First-principles data

* Bi6RuO12 (P-1): r2SCAN meta-GGA depth of absorption at 30.4 nm by TDDFT 16.4 nm, depth of absorption at 58.4 nm by TDDFT 12.6 nm, reflectance at 30.4 nm by TDDFT 0.56 %, reflectance at 58.4 nm by TDDFT 6.7 %
* technetium osmium carbide Tc2Os3C (P6_3/mmc): r2SCAN meta-GGA depth of absorption at 30.4 nm by TDDFT 21.0 nm, depth of absorption at 58.4 nm by TDDFT 3.9 nm, reflectance at 30.4 nm by TDDFT 0.72 %, reflectance at 58.4 nm by TDDFT 38.4 %